Compound & Symmetry & System & Theory & Remark & Result \\
\hline
reaction Al(CH3CH(CH2)CH3)(iPr-amd)* → Al(iPr-amd)* + CH3CH(CH2)CH3* on Al/Cu-terminated η2-CuAl(001) (axes b < c < a) & - & iPr-amd: N,N'-diisopropylacetamidinate & RPBE//rev-vdW-DF2 & - & energy barrier for the surface reaction from the adsorbed initial state 0.06 eV \\
adsorbate-free Ti(0001) surface & - & ordered monolayer of the phosphonic acid C18H39O3P (R-PO(OH)2 → RPO3H* + ½ H2, R = octadecyl), 3.85 molecules per square nanometre, with 2 in the computational cell & r2SCAN+rVV10 on rev-vdW-DF2 geometries & this kind of calculation missed its lab check; r2SCAN+rVV10's magnetism here may be an artefact; such changes were mostly too negative; a packing that reacted further is lower, so the layer may not last; without spin, though the layer may be magnetic & change in work function after coating (Δφ) -2.50 eV \\
Si$_{3}$Ge in the P-4m2 structure with 0.521% substitution of Si by Sb (1.9×10²⁰ cm⁻³) & - & ordered alloy, periodic neutral dopants, 2Si+2Ge neighbor site, undoped r2SCAN lattice parameters, site sym. mm2, w/o SOC & TASK on r2SCAN geometries & not checked against measurements; another form is close in energy, and other methods may prefer it; the sampled k-points may miss some valleys & Fermi level position above the CBM (pristine host, same electron density, compensating jellium) 0.269 eV \\
amorphous InGaZnO$_{4}$ with 6.9 OH/nm² & - & band of the umbrella of CH3 bonded to C (3 modes per cell) at the reacting site before the step O-SiH2(NHtBu)* + H2O → O-SiH2(OH)* + tBuNH2 (earlier: SiH2(NHtBu)2 binds at O-H and loses NHtBu as tBuNH2), A$_{cell}$ = 1.2 nm² & DFT-PBEsol & not checked against measurements; one small patch, and a learned potential made the glass & IR band intensity per simulation cell (electric field along the surface normal) 17 km/mol \\
monoclinic O$_{2}$Zr & P2$_{1}$/c & carbon at the oxygen position, on O bonded to 3 Zr at 2.09 Å on average, magnetization 1 μB per cell at charge +5 and 0 μB per cell at charge +4, not the lowest-energy form at charge +5 & HISS & it has rearranged away from the named sites; one charge is never the lowest (negative U) & generalized coordinate change ΔQ, charge states +5/+4 4.47 amu^½ Å; largest single-atom relaxation between charge states +5 and +4 0.63 Å \\
GaN & - & manganese at the gallium position paired with phosphorus at the nitrogen position, charge 0, spin 2, about C3v symmetry, nucleus: Ga with 4 N at 1.92 to 1.96 Å, 3.25 Å from the atom with the most spin, mean of 6 alike & DFT-HSE06 & - & nuclear quadrupole coupling constant (NQCC) of gallium-69 -7.59 MHz; electric field gradient asymmetry parameter 0.72; net spin within the atom's Voronoi cell 0.010 electrons; s contribution to the site's PAW-sphere spin magnetisation 0.003 electrons; integrated p spin density inside the atomic PAW sphere 0.005 electrons; integrated d spin density inside the atomic PAW sphere 0.003 electrons \\
2H-MoSe$_{2}$ & P6$_{3}$/mmc & beryllium at the molybdenum position & DD-RSH-CAM & - & zero-phonon transition energy for hole capture by the q = -2 defect 1.02 eV; reorganization energy for hole capture by the q = -2 defect 0.05 eV; peak emission energy E$_{em}$ for hole capture at charge -2 (if radiative) 0.97 eV; emission bandwidth at 300 K for hole capture by a center of charge -2 0.12 eV \\
Al$_{3}$Ti & I4/mmm & D0₂₂, ideal shear in the (001)[110] system, relaxed (other stresses zero) & DFT-PBEsol & not checked against measurements; in r2SCAN an instability sets in before the peak & γ$_{eng}$ at τ$_{peak}$ 22.8 % \\
hydroxylated α-cristobalite SiO$_{2}$(101) (single silanols, 4.9 OH/nm²) & - & gain peak (mostly the C-C stretch of CH3 bonded to C; the higher in wavenumber of 2 such) in the infrared difference spectrum (after less before, reacting groups only, field normal to the surface, 20 cm-1 line width) of the step O-H* + Hf(NEt2)4 → O-Hf(NEt2)3* + HNEt2, A$_{cell}$ = 1.6 nm² & r2SCAN+rVV10 & not checked against measurements; the product may have lower forms & IR intensity increase ΔI per cell, as one line of the same peak height 190 km/mol \\
amorphous In-Ga-O with In:Ga = 2:1 & - & H atom (neighbours Ga at 1.53 Å (which has 3 O), In at 2.31 Å (6 O); nearest O at 2.46 and 2.47 Å) at an O vacancy with one H 4.1 Å away (charge -1; as H on metal; the missing O was bonded to 1 In and 2 Ga; the metals nearest to the vacant site are In at 1.6 Å, In at 1.6 Å, In at 2.9 Å, In at 3.2 Å and Ga at 3.5 Å) & DFT-r2SCAN & such values missed their lab check, which had only other elements; a learned potential made the glass; metals trap two of the electrons, and in HSE06 such forms are almost never as stable as charge +1 & C_Q(²H) 0.087 MHz; quadrupolar asymmetry parameter η$_{Q}$ 0.20 \\
gaseous Mo(SiCl3)I3 & - & - & r2SCAN-D4//ωB97X-D3(BJ) & the singlet is spin-contaminated, so the true gap may be twice this & energy of the singlet state with respect to the triplet state 34.7 kJ mol⁻¹ \\
α-Al$_{2}$O$_{3}$ & R$\bar{3}$c & germanium at the aluminum position paired with a vacancy on the oxygen sublattice, total spin moment of 0 μB in the +3 charge state and 1 μB in the +2 charge state, with a metastable structure in the +3 charge state & HSE06 + one-dimensional multiphonon theory & one charge is never the lowest (negative U); the pair isn't bound at some charges; the repulsion is overstated; such values missed their lab check badly, and real capture can be far faster & direct MPE hole capture cross section at 300 K (initial charge +2) 1.2e-22 cm²; direct MPE hole capture cross section at 150 K (initial charge +2) 2.4e-24 cm²; direct MPE hole capture cross section at 450 K (initial charge +2) 8.4e-22 cm²; C$_{p}$ (300 K, direct multiphonon capture, defect charge q = +2 before capture) 9.6e-16 cm³/s; thermal activation energy of σ$_{p}$ near 300 K, hole capture by the defect in charge state +2 0.13 eV \\